First-principles data

crystal; case; functional; remark; min. Sn-Si interatomic distance, d_min [Å]; Sn solute Bader net charge [e]; increase in normal expansion over the pure, solute-free grain boundary [Å]
Sn substituting for Mo at the (112)[1-10] symmetric tilt grain boundary in C11b MoSi2; 4.89 solute atoms per nm²; r2SCAN; the solute changed the boundary's structure; 2.83; 0.50; 0.85